* dissociation of adsorbed NO into adsorbed N and O on Mo(111): rev-vdW-DF2 N–O distance in the transition state, breaking bond 1.64 Å, magnitude of the imaginary frequency at the transition state in the rigid-slab approximation 464 cm-1, Bader charge on the adsorbate in the transition state (net) -1.57 e, ZPE(TS) − ZPE(reactant state) -0.03 eV
* NO(ads) → N(ads) + O(ads) on δ-Ni2Si(100) (Ni-terminated, cell axes b < a < c): rev-vdW-DF2 N–O distance in the transition state, breaking bond 1.53 Å, magnitude of the imaginary frequency at the transition state in the rigid-slab approximation 98 cm-1, Bader charge on the adsorbate in the transition state (net) -1.41 e, ZPE(TS) − ZPE(reactant state) -0.07 eV